crystal  space group  system  theory  remark  result  experimental value
CaMnGe2O7  C2  Pb substituting for Ge, 1 in 6  DFT-r2SCAN  -  net spin moment of the cell 9 μB; largest spin moment on one atom 2.599 μB  -
S3Sc2  Fddd, No. 70  Sc-site Sb (site 1 of 2), substitution level 1/16  HISS  -  theoretical widest gap near the Fermi level 1.946 eV; theoretical gap between filled and empty levels 1.946 eV  undoped S3Sc2 (Fddd): band gap = 2.8 eV
Bi3SbSeTe5  Pm  -  rev-vdW-DF2  -  volume 33.4 Å³ per atom  -
NiTe(11-20) slab  R3m, No. 160  d_slab = 20.7 Å  r2SCAN+rVV10+SOC  -  work function 4.74 eV  -
V3B2  P4/mbm  -  AM05  -  density of states within about 0.4 eV of the Fermi level 0.403 states/eV per atom  -
Cu6Ga6Zr  C2/m, No. 12  neutral Ga-site vacancy (site 1 of 3), 26-atom supercell  DFT-r2SCAN  -  mean outward shift of the defect site's first shell of neighbours -0.046 Å; largest shift of a host atom 0.165 Å  -
D022 MoNi3(100) slab  I4/mmm, No. 139  d_slab = 7.1 Å  HISS  -  density of states within about 0.2 eV of the Fermi level 0.474 states/eV per atom  -
Mn2O8WZr(010) slab  Cmmm, No. 65  d_slab = 10.5 Å  GAM  not the ground state  largest spin moment on one atom 3.839 μB  -
GdTe6Tl9  I4/m, No. 87  Tl-site Zn (9-fold site), substitution level 1/18  PET-OMat-S (machine-learned potential)  -  substitution energy 0.69 eV  -
Al4NiPt3  P4/mmm, No. 123  neutral Pt-site vacancy (14-fold site), 32-atom supercell  DFT-HSE06  -  density of states within about 0.4 eV of the Fermi level 0.276 states/eV per atom  -
Ga4Mo2Zr  I4/mmm, No. 139  -  PET-OMat-S (machine-learned potential)  -  elastic constant C44 72.45 GPa; highest zone-centre vibration of the computed cell 290.3 cm⁻¹; Poisson's ratio (Hill average) 0.249; longitudinal speed of sound in a polycrystal 5.624 km/s; transverse speed of sound in a polycrystal 3.250 km/s; elastic Debye temperature 422.7 K  -
Ga4PAs3  P3m1  neutral Ga vacancy (site 4 of 8), 48-atom cell, from the pure elements  PET-OMat-S (machine-learned potential)  -  defect formation energy 3.90 eV  -
Heusler AlCo2Nb  Fm-3m, No. 225  Co-site Fe, substitution level 1/16  DFT-PBEsol  -  density of states within about 0.4 eV of the Fermi level 0.528 states/eV per atom; spin polarisation near the Fermi level 25.44 %; net spin moment of the cell 14.96 μB; largest spin moment on one atom 0.999 μB  -
Cs3RbTe2Cl8Br4  P-4m2  -  DFT-HSE06  -  energy of formation -1.31 eV per atom  -
BCr2Pt6  Fm-3m, No. 225  -  MACE-MPA-0 (machine-learned potential)  -  bulk modulus 217 GPa  -
LiBC4N4  P-43m  Zn substituting for B, 1 in 4  r2SCAN+rVV10  -  substitution energy 4.88 eV  -
CsCl-type LiTl(110) slab  -  d_slab = 21.7 Å  HISS  doubtful  density of states within about 0.2 eV of the Fermi level 0.274 states/eV per atom  -
NaRhSe2  R-3m  (11-20) surface, 5.7 Å film  DFT-HSE06  -  theoretical band gap 0.00 eV  -
ordered Ta0.2Nb0.8Mn(101) slab  P4/mmm, No. 123  d_slab = 8.9 Å  r2SCAN+SOC  -  density of states within about 0.2 eV of the Fermi level 0.650 states/eV per atom  -
Ag2In4LaPd(10-10) slab  R-3m, No. 166  d_slab = 4.0 Å  r2SCAN+SOC  doubtful: it includes the strain energy of another functional's geometry  surface energy 0.94 J/m²  -
CsTaCl6  C2/m  -  DFT-HSE06  -  lattice constant a 10.77 Å; lattice constant b 7.734 Å; lattice constant c 8.370 Å; density 3.033 g/cm³; mean distance to the nearest neighbour 2.522 Å; mean distance from Ta to its 6 nearest neighbours 2.352 Å  -
Ge8Ni3Pd2Ru3  Pm, No. 6  -  DFT-r2SCAN  -  lattice constant a 5.669 Å; lattice constant b 3.221 Å; lattice constant c 12.72 Å  -
PdSi2Ti2  C2/m, No. 12  neutral Pd antisite on the Ti site (site 1 of 2), 30-atom supercell  DFT-r2SCAN  -  density of states within about 0.4 eV of the Fermi level 0.534 states/eV per atom  -
PbSnTe2  Amm2  sheet, 1 layer  HSE06@PBE  doubtful  ionization potential 4.25 eV  -
AsMgPd2(001) slab  Pnma, No. 62  d_slab = 5.6 Å  DFT-r2SCAN  -  density of states within about 0.2 eV of the Fermi level 0.538 states/eV per atom  -
ordered Hf0.5Zr0.5Zn2  F-43m, No. 216  -  HISS  -  density of states within about 0.4 eV of the Fermi level 0.816 states/eV per atom  -
BiHfSbZr  P-3m1, No. 164  Sb-site Ge (next to 6 Zr), substitution level 1/8  DFT-PBEsol  -  substitution energy -0.72 eV  -
CdK2S4Sn(001) slab  I-42m, No. 121  d_slab = 16.8 Å  DFT-PBEsol  -  electron affinity 5.53 eV  -
Ba2HgO2Br2  C2/m  (010) surface, 6.4 Å film  HISS+SOC  -  electron affinity 1.52 eV  -
Ti2Te3  C2/m  -  PET-OMat-S (machine-learned potential)  -  energy of formation -0.72 eV per atom  -
K2NiF4-type O4RuSr2(001) slab  -  d_slab = 6.3 Å  PBEsol+DMFT  -  largest lasting moment of a d shell in the paramagnet 0.965 μB; largest instantaneous moment of a d shell 1.774 μB; mass enhancement of the quasiparticles 2.094  -
Ag2Al7(11-20) slab  P-31m, No. 162  d_slab = 5.1 Å  MGGAC  -  work function 4.37 eV  -